Computed values

## rutile titanium dioxide (P4<sub>2</sub>/mnm, tetragonal), Au<sub>Ti</sub> defect, net spin 1 μB at charge 0 and 0 μB at charge -1, in a metastable form at charge 0 and -1
HSE06 hybrid DFT results
remark: one charge is never the lowest (negative U); depends on the cell's size; the host also self-traps holes; a lower state was found; such barriers missed their lab check, and real ones can be far lower
classical hole-capture energy barrier from the crossing of the configuration-coordinate curves, initial charge -1: 0.04 eV
Marcus hole-capture barrier, q = -1: 0.03 eV

## amorphous indium zinc oxide with an atomic In:Zn ratio of 5:1, O atom (bonded to 3 In and 1 Zn; 3.75 Å from the defect) at an O vacancy holding one H (charge +1; as H on metal; the missing O was bonded to 3 In and 1 Zn; nearest metals In at 2.1 Å, In at 2.2 Å, In at 2.6 Å, Zn at 3.3 Å and In at 3.4 Å)
LAK on r²SCAN geometries results
remark: such values missed their lab check; a learned potential made the glass
C_Q (e²qQ/h) of ¹⁷O: 2.34 MHz

## BAs (F-43m) with Ge replacing 1.56% of the As atoms (5.7×10²⁰ cm⁻³), periodic array of neutral dopants, at the undoped r2SCAN lattice, no spin-orbit coupling
TASK on r²SCAN geometries results
remark: not checked against measurements
number of delocalised holes introduced per dopant: 1

## Cl-for-O substitution in amorphous In-Ga oxide with 2 In to every 1 Ga, mean over sites
HISS results
remark: a learned potential made the glass; not checked against measurements; only 4 of 8 sites gave a value; the sites that gave a value needn't be typical; some of the neutral vacancies are shallow in r2SCAN, and may ionise in a larger cell
Fermi level, counted upwards from the conduction band minimum, at which the ion takes two electrons and parts into a neutral O vacancy and a distant ion (charge +1): 0.44 eV